DFT results

Within PBEsol, a neutral vacant Hf site (next to 6 N) in Hf2TiCN2 (P3m1) (calculated in a cell of 24 atoms) is found to have a density of states within about 0.4 eV of the Fermi level of 0.195 states/eV per atom.
a (100)-oriented PdNiSi2 surface (Pmn2_1) (8.5 Å slab) was studied in PBEsol, where its work function equals 4.80 eV.